Computed values

| crystal | space group | system | functional | remark | result |
|---|---|---|---|---|---|
| MgHg₄SeTe₄ | Imm2 | 4 GPa | HSE06 | - | computed Eg (direct) 0.558 eV |
| Al₅As₄Sb | I4̄ | - | PBEsol | - | transverse sound velocity vt of the polycrystalline aggregate 3.098 km/s; Debye temperature from elastic wave velocities 355.9 K |
| CdHg₂Zn₂S₅ | I4̄m2 | - | MACE-MPA-0 (machine-learned potential) | - | cell volume per atom 24 Å³/atom |
| Al₂BAs₃ | P3m1 | +1% uniaxial strain parallel to [0001] | r2SCAN | - | lowest optical phonon frequency at Γ (imaginary shown as negative) 71.50 cm-1; mean κ_lat (T = 300 K) 35.98 W/(m K); phonon thermal conductivity κph in the plane normal to c at 300 K 38.18 W/(m K); lattice thermal conductivity parallel to c (300 K) 31.58 W/(m K); orientation-averaged phonon thermal conductivity at 300 K for isotopically pure material 36.16 W/(m K) |
| KRbAuBr₃I | Pm | - | PBEsol | - | bulk elastic modulus 12 GPa |
| Ca₂PH | P3̄m1 | - | SCAN+rVV10 | - | electron effective mass m* 0.72 m₀ |
| Na2BaSnBr6 | R3 | - | PBEsol | - | cell volume per atom 34 Å³/atom |
| Ba2PdGa | R3m | - | HSE06 | without LO-TO splitting | highest Γ-point phonon frequency 154 cm-1 |
| BeCd6SeTe6 | R3m | - | PET-OMat-S+D3(BJ) (machine-learned potential) | - | heat of formation -0.3 eV atom⁻¹ |
| zinc indium selenide (ZnIn₂Se₄) | P4̄2m | -1% biaxial strain parallel to (001) | LDA | - | lowest optical phonon frequency at Γ (imaginary shown as negative) 49.59 cm-1 |
| barium bismuthate (BaBiO₃) | R3 | - | r2SCAN | - | computed Eg (direct) 2.084 eV |
| MgYPt₂Al₂ | P3̄m1 | - | HSE12s+SOC | - | electronic density of states near the Fermi level (within about 0.2 eV) 0.408 states/eV per atom |
| KRbLi₂ZrTe₄ | P2 | - | r2SCAN | - | heat of formation -1.2 eV atom⁻¹ |
| chalcopyrite-type CuPN₂ | - | -1.2% uniaxial strain parallel to [001] | HSE06+BSE | - | refractive index at 589 nm including excitonic effects 2.433 |
| LiSnGaF₆ | P312 | - | PET-MAD-S 1.6 (machine-learned potential) | without LO-TO splitting | highest Γ-point phonon frequency 529 cm-1 |
| Sc₂AsTe | R3̄m | - | r2SCAN | - | heat of formation -1.5 eV atom⁻¹ |
| Ti2WPd | P4/mmm | - | HSE06 | - | electronic density of states near the Fermi level (within about 0.2 eV) 0.551 states/eV per atom; mean Fermi velocity ⟨vF⟩ 4.650 10⁵ m/s; Hill shear modulus 59.30 GPa; E_VRH 160.8 GPa; elastic constant C11 271.6 GPa; elastic constant C12 176.5 GPa |
| BaMgOPo | P63mc | +3% biaxial strain in the (0001) plane | PBEsol+D3(BJ)-ATM+SOC | - | elastic strain energy 12.55 meV per atom; average in-plane normal stress (+ tensile, − compressive) 2.434 GPa |
| ZrSn2S3Se3 | P3m1 | +1.5% uniaxial strain along [11-20] | r²SCAN+D3(BJ) | - | lowest optical phonon frequency at Γ (imaginary shown as negative) 20.41 cm-1 |
| V₂In | I4/mmm | - | LDA | without LO-TO splitting | highest Γ-point phonon frequency 290 cm-1 |
| Rh2Cu | I4/mmm | - | r2SCAN | - | cell volume per atom 13 Å³/atom |
| MgCrTeO₆ | P312 | - | SevenNet-l3i5 (machine-learned potential) | without LO-TO splitting | highest Γ-point phonon frequency 620 cm-1 |
| Zr₄N | Pm3̄m | - | PET-OMAD-S (machine-learned potential) | without LO-TO splitting | highest Γ-point phonon frequency 487 cm-1 |
| MgCd₅S₆ | R3 | in the unit cell of MgCd₅Se₆ | HISS+SOC | - | computed Eg (direct) 2.560 eV |
| PbP | R3m | - | r2SCAN | - | electronic density of states near the Fermi level (within about 0.2 eV) 0.201 states/eV per atom; mean Fermi velocity ⟨vF⟩ 5.756 10⁵ m/s |
| Ba₂Au₂Zn | Immm | - | PBEsol | - | heat of formation -0.5 eV atom⁻¹ |
| zinc metagermanate (ZnGeO₃) | Amm2 | - | r2SCAN | - | density 4.329 g/cc; mean distance to the closest neighbouring atom 1.801 Å; unit cell dimension a 3.012 Å; b-axis lattice constant 5.580 Å; length of lattice vector c 8.490 Å; d_min(Zn–any atom) 2.013 Å |
| MgPbAsP | I2₁2₁2₁ | - | r2SCAN | - | cell volume per atom 28 Å³/atom |
| M'-YTaO4 | P2/c | +1% biaxial strain in the (100) plane | HSE06+BSE | - | binding energy of the lowest Q = 0 exciton 1.128 eV; refractive index at 589 nm including excitonic effects 2.182 |
| BeZn₃Se₄ | R3m | - | PET-MAD-S 1.6+D3(BJ) (machine-learned potential) | - | cell volume per atom 21 Å³/atom |
| BAl₆Sb₃As₄ | C2/m | - | PBEsol | - | cell volume per atom 19 Å³/atom |
| ZrSn₃Te₈ | P2/m | - | rVV10 | - | heat of formation -0.2 eV atom⁻¹ |